DFT results

Q: What does unimolecular rate theory on ωB97M(2)//PBE0-D3(BJ) give for gaseous W(CH3)6 (10 Pa in 100 Pa of N2) (remark: the same calculation in ωB97M-V missed its lab check on main-group rates)?
A: The log10 of an upper bound on the total one-step unimolecular decomposition rate in s⁻¹ (100 °C) is -3.0, the log10 of an upper bound on the total one-step unimolecular decomposition rate in s⁻¹ (200 °C) is 1.8, the log10 of an upper bound on the total one-step unimolecular decomposition rate in s⁻¹ (300 °C) is 4.8, the log10 of an upper bound on the total one-step unimolecular decomposition rate in s⁻¹ (400 °C) is 6.1 and the temperature at which an upper bound on the total one-step unimolecular decomposition rate reaches 0.01 s⁻¹ is 115 °C.

Task: estimate the unimolecular rate theory on r²SCAN-D4//PBE0-D3(BJ) result for gaseous CHCNH2 (10 Pa in N$_2$ carrier gas at 100 Pa) (remark: the same calculation in ωB97M-V missed its lab check on main-group rates; faster routes may be missing).
Answer: log10 of an upper bound on the total one-step unimolecular decomposition rate in s⁻¹ (100 °C) -30.1, log10 of an upper bound on the total one-step unimolecular decomposition rate in s⁻¹ (200 °C) -20.8, log10 of an upper bound on the total one-step unimolecular decomposition rate in s⁻¹ (300 °C) -14.8 and log10 of an upper bound on the total one-step unimolecular decomposition rate in s⁻¹ (400 °C) -10.6

Task: estimate the unimolecular rate theory on r²SCAN-D4//PBE0-D3(BJ) result for gaseous WOBr2 (10 Pa in 100 Pa of N2) (remark: the same calculation in ωB97M-V missed its lab check on main-group rates; a ground state's spin is unsure).
Answer: log10 of an upper bound on the total one-step unimolecular decomposition rate in s⁻¹ (100 °C) -41.0, log10 of an upper bound on the total one-step unimolecular decomposition rate in s⁻¹ (200 °C) -29.7, log10 of an upper bound on the total one-step unimolecular decomposition rate in s⁻¹ (300 °C) -22.4 and log10 of an upper bound on the total one-step unimolecular decomposition rate in s⁻¹ (400 °C) -17.3

Task: estimate the unimolecular rate theory on ωB97M(2)//PBE0-D3(BJ) result for gaseous SiBr2Cl2 (10 Pa in N$_2$ carrier gas at 100 Pa) (remark: the same calculation in ωB97M-V missed its lab check on main-group rates).
Answer: log10 of an upper bound on the total one-step unimolecular decomposition rate in s⁻¹ (100 °C) -36.1, log10 of an upper bound on the total one-step unimolecular decomposition rate in s⁻¹ (200 °C) -25.2, log10 of an upper bound on the total one-step unimolecular decomposition rate in s⁻¹ (300 °C) -18.3 and log10 of an upper bound on the total one-step unimolecular decomposition rate in s⁻¹ (400 °C) -13.5